MoN3Ta2 (P-6m2) | PBEsol | bulk modulus: 364 GPa
Ag6Hf3Ti2Zr (Cmm2) | r2SCAN | bulk modulus: 124 GPa
Ag4B4TeSSe6 (P1) | PET-OMAD-S (machine-learned potential) | bulk modulus: 71 GPa
CsKAgSb (Ama2) | PBEsol | bulk modulus: 17 GPa
ordered In0.5Al0.25Ga0.25Se0.75Te0.25 (Pm) | r²SCAN+D3(BJ) | bulk modulus: 26 GPa
Cu2TaTi3 (P4/mmm) | PET-OMat-S (machine-learned potential) | bulk modulus: 132 GPa
Ca3Ge6NiPd2Pt3 (F222) | PBEsol | bulk modulus: 102 GPa
C4Mo3Ta3 (P4mm) | PBEsol | bulk modulus: 299 GPa
BeZnGe2As4 (I-4) | PBEsol | bulk modulus: 72 GPa
Al2Co3Mo (P4/mmm) | EAM (force field) (remark: doubtful: it relaxed to a cell whose proportions differ from the given one's by over 8%) | bulk modulus: 114 GPa
AgAuInY (Imm2) | r2SCAN | bulk modulus: 94 GPa
YSc5Rh3Pd3 (Imm2) | PET-MAD-S 1.6 (machine-learned potential) | bulk modulus: 115 GPa
AlGa2Se3 (P-1) | HSE06+D3(BJ) | bulk modulus: 37 GPa
Al3IrPd2Y3 (P-62m) | PBEsol | bulk modulus: 109 GPa
AgCuI4Mg (I-4) | GFN1-xTB (tight binding) | bulk modulus: 15 GPa
FeMo2Ta3 (P4/mmm) | PBEsol | bulk modulus: 242 GPa